DFT results

PET-OMAD-S (machine-learned potential) gives monoclinic Ag2LiAsTe2Se2 (C2, monoclinic) a bulk modulus of 36 GPa.
DFT-r2SCAN predicts that monoclinic Li3GaP2O8 (C2/m, monoclinic) has a formation energy of -2.4 eV/atom.
DFT-PBEsol predicts that tetragonal Ba4H4At3Cl (I4mm, tetragonal) (remark: without LO-TO splitting) has a highest zone-center phonon of 911 cm-1.
PET-OMat-S (machine-learned potential) predicts that tetragonal YTi5Al4 (P4/mmm, tetragonal) has a bulk modulus of 94 GPa.
DFT-HSE06 predicts that NaGaIn2Cl6 (R-3) has an elastic Debye temperature of 148.7 K.
DFT-HSE06 gives orthorhombic TiFePt2 (Fmmm, orthorhombic) a volume of 15 Å³/atom.
DFT-PBEsol predicts that Cr2Zn (I4/mmm) (remark: not the ground state; doubtful) has a density of states within about 0.2 eV of the Fermi level of 0.796 states/eV per atom and a mean Fermi velocity of 2.063 10⁵ m/s.
DFT-r2SCAN predicts that rhombohedral TiNiSi4 (R-3m, rhombohedral) (uniaxial [11-20] strain of -0.75%) has a lattice constant c of 22.72 Å, a density of 4.160 g/cm³, a mean distance to the nearest neighbour of 2.353 Å, a shortest distance from Si to its first shell of neighbours of 2.275 Å, a longest distance from Si to its first shell of neighbours of 2.986 Å and a mean transverse strain of 0.211 %.
DFT-PBEsol predicts that orthorhombic Cs2P2SO5 (Imm2, orthorhombic) (biaxial ε_∥ = -2%, (001) plane) has a volume of 23 Å³/atom.
DFT (LDA) predicts that hexagonal CuZn2Ge (P63/mmc, hexagonal) (remark: doubtful: it includes the strain energy of another functional's geometry) has a formation energy of 0.1 eV/atom.
DFT-PBEsol gives orthorhombic strontium stannate (SrSnO3) (Cmcm, orthorhombic) (remark: without LO-TO splitting) a highest zone-center phonon of 654 cm-1.
AM05 gives tetragonal Zn2AlPN4 (I-4, tetragonal) a volume of 10 Å³/atom.
DFT-PBEsol predicts that monoclinic Y3Sc2InN6 (C2/m, monoclinic) (remark: doubtful) has an electron effective mass of 0.30 m_e.
DFT (LDA) gives MgZnTl2F6 (Fm-3m) a formation energy of -2.6 eV/atom.
evGW0@r2SCAN gives monoclinic CaGe3S4 (Pm, monoclinic) (biaxial ε_∥ = +2.4%, (010) plane) a calculated smallest direct gap of 1.195 eV.
DFT-HSE06 predicts that orthorhombic Zn3S2Se (Immm, orthorhombic) has a volume of 17 Å³/atom.